Relaxed structures from a DFT study of these cases:
- interstitial Ar in Ti (P63/mmc)
- a neutral Ti vacancy in Ti (P63/mmc)
- Ar trapped at a vacancy in Ti (P63/mmc)
- Ar migration by the interstitial mechanism in Ti (P63/mmc)

They can include metastable forms, forms that only their symmetry keeps from distorting, and reference structures, such as a clean host or a free molecule. Many lattices were held, and may come from another functional. Learned potentials proposed many of the starting structures, and made any amorphous part.

A supercell (1 Ar and 96 Ti atoms), relaxed in r2SCAN:
97
Lattice="11.7438 0 0 -5.8719 10.1705 0 0 0 13.9178" pbc="T T T"
Ti 2.934 1.891 0.953
Ti -4.572 9.228 0.957
Ti -1.302 9.226 0.953
Ti 1.476 4.265 1.13
Ti 4.392 4.265 1.131
Ti 0.026 6.776 1.13
Ti 2.934 6.781 1.149
Ti 5.84 6.78 1.128
Ti 1.484 9.303 1.129
Ti 4.385 9.304 1.13
Ti -0.028 1.712 1.167
Ti 5.897 1.709 1.165
Ti 8.806 1.691 1.157
Ti -1.466 4.244 1.158
Ti 7.333 4.243 1.159
Ti -2.936 6.754 1.165
Ar 2.938 0.004 2.32
Ti 7.36 0.869 3.509
Ti 10.259 0.868 3.51
Ti -0.026 3.396 3.511
Ti 2.936 3.419 3.475
Ti 5.901 3.393 3.509
Ti 8.81 3.39 3.491
Ti -1.477 5.906 3.51
Ti 1.466 5.929 3.482
Ti 4.412 5.93 3.481
Ti 7.352 5.908 3.508
Ti 0.028 8.461 3.473
Ti 2.938 8.481 3.482
Ti 5.847 8.462 3.476
Ti 1.303 0.945 3.687
Ti 4.575 0.944 3.687
Ti -2.934 8.283 3.684
Ti 2.937 1.732 5.813
Ti 8.808 1.683 5.829
Ti -1.457 4.245 5.829
Ti 1.465 4.229 5.803
Ti 4.405 4.23 5.8
Ti 7.328 4.248 5.827
Ti -0.008 6.786 5.8
Ti 2.937 6.782 5.779
Ti 5.881 6.785 5.801
Ti -4.435 9.305 5.812
Ti -1.437 9.306 5.812
Ti 1.458 9.331 5.802
Ti 4.41 9.333 5.805
Ti -0.069 1.736 5.886
Ti 5.941 1.736 5.887
Ti -2.935 6.703 5.886
Ti 1.476 0.843 8.139
Ti 4.398 0.841 8.139
Ti 7.361 0.839 8.148
Ti 2.938 3.38 8.12
Ti 5.875 3.409 8.148
Ti 8.807 3.391 8.109
Ti -1.452 5.92 8.148
Ti 1.485 5.942 8.107
Ti 4.39 5.941 8.107
Ti 7.327 5.922 8.149
Ti -2.934 8.485 8.141
Ti -0.008 8.479 8.118
Ti 2.936 8.457 8.108
Ti 5.882 8.479 8.12
Ti 10.262 0.842 8.15
Ti -0.002 3.406 8.151
Ti 0.01 1.69 10.441
Ti 2.935 1.685 10.416
Ti 5.863 1.691 10.436
Ti 8.808 1.713 10.45
Ti 1.452 4.25 10.409
Ti 4.419 4.249 10.409
Ti -2.937 6.79 10.437
Ti 0.002 6.763 10.407
Ti 2.935 6.781 10.449
Ti 5.87 6.764 10.408
Ti -4.397 9.33 10.417
Ti -1.476 9.328 10.418
Ti 1.485 9.329 10.409
Ti 4.387 9.33 10.409
Ti -1.484 4.229 10.45
Ti 7.354 4.229 10.451
Ti 1.438 0.865 12.746
Ti 4.435 0.865 12.744
Ti 2.935 3.469 12.67
Ti 1.457 5.926 12.729
Ti 4.417 5.925 12.729
Ti -2.936 8.439 12.745
Ti 0.07 8.435 12.671
Ti 5.805 8.437 12.672
Ti 2.939 8.487 12.731
Ti 7.333 0.84 12.754
Ti 10.283 0.84 12.755
Ti 0.008 3.386 12.758
Ti 5.863 3.384 12.757
Ti 8.808 3.389 12.777
Ti -1.465 5.942 12.755
Ti 7.339 5.941 12.757

A supercell (1 Ar and 95 Ti atoms), relaxed in r2SCAN:
96
Lattice="11.7438 0 0 -5.8719 10.1705 0 0 0 13.9178" pbc="T T T"
Ar 0.004 2.144 1.132
Ti 3.046 1.707 1.162
Ti 5.871 1.672 1.16
Ti 8.696 1.709 1.161
Ti 4.41 4.24 1.16
Ti 7.331 4.242 1.16
Ti -1.6 4.296 1.161
Ti 1.596 4.297 1.161
Ti 0 6.714 1.159
Ti -2.919 6.803 1.16
Ti 2.92 6.804 1.16
Ti 5.87 6.812 1.159
Ti -4.406 9.263 1.161
Ti -1.484 9.333 1.162
Ti 1.485 9.331 1.161
Ti 4.411 9.268 1.161
Ti 1.53 0.818 3.516
Ti 10.214 0.818 3.518
Ti 4.416 0.851 3.501
Ti 7.331 0.85 3.5
Ti 2.944 3.389 3.521
Ti 5.874 3.393 3.478
Ti 8.801 3.389 3.522
Ti -1.498 5.922 3.501
Ti 1.5 5.921 3.5
Ti 4.412 5.937 3.466
Ti 7.335 5.938 3.467
Ti -2.948 8.472 3.494
Ti 0.003 8.451 3.455
Ti 2.955 8.473 3.493
Ti 5.873 8.508 3.513
Ti 0.001 3.5 3.609
Ti -0.002 1.691 5.719
Ti 2.933 1.687 5.817
Ti 5.871 1.711 5.814
Ti 8.806 1.687 5.818
Ti -1.479 4.243 5.837
Ti 1.475 4.243 5.838
Ti 4.413 4.249 5.796
Ti 7.326 4.251 5.796
Ti -2.952 6.784 5.811
Ti -0.003 6.78 5.789
Ti 2.947 6.784 5.809
Ti 5.87 6.784 5.793
Ti -4.397 9.335 5.82
Ti -1.452 9.309 5.787
Ti 1.45 9.309 5.788
Ti 4.395 9.335 5.821
Ti 4.401 0.826 8.119
Ti 7.342 0.825 8.119
Ti 1.434 0.875 8.118
Ti 10.308 0.874 8.118
Ti -0.001 3.353 8.118
Ti 2.97 3.395 8.118
Ti 5.872 3.396 8.118
Ti 8.773 3.396 8.118
Ti -1.457 5.947 8.118
Ti 1.458 5.948 8.118
Ti 4.406 5.934 8.118
Ti 7.337 5.935 8.118
Ti -2.924 8.49 8.118
Ti 0 8.47 8.12
Ti 2.926 8.489 8.118
Ti 5.873 8.456 8.118
Ti 2.933 1.687 10.42
Ti 5.871 1.711 10.424
Ti 8.806 1.687 10.42
Ti -1.481 4.243 10.4
Ti 1.476 4.243 10.398
Ti 4.415 4.249 10.44
Ti 7.326 4.251 10.44
Ti -2.951 6.785 10.426
Ti -0.002 6.779 10.449
Ti 2.947 6.784 10.427
Ti 5.87 6.785 10.444
Ti -4.396 9.333 10.417
Ti 4.394 9.334 10.416
Ti -0.002 1.689 10.518
Ti -1.452 9.309 10.452
Ti 1.45 9.309 10.451
Ti 0 3.503 12.624
Ti 1.534 0.812 12.718
Ti 10.21 0.815 12.716
Ti 4.416 0.851 12.737
Ti 7.331 0.85 12.738
Ti 2.947 3.389 12.714
Ti 8.798 3.389 12.714
Ti -1.498 5.918 12.735
Ti 1.5 5.918 12.736
Ti -2.949 8.471 12.744
Ti 2.955 8.47 12.745
Ti 5.873 8.508 12.725
Ti 5.874 3.392 12.759
Ti 4.413 5.937 12.77
Ti 7.334 5.938 12.769
Ti 0.002 8.45 12.786
